With DFT (r2SCAN), we obtain for In7P4Sb3 in #160 a formation energy of -0.25 eV per atom.
With HISS, we obtain for HfPdAgAl in F-43m (remark: without LO-TO splitting) a highest zone-center phonon of 228 cm⁻¹.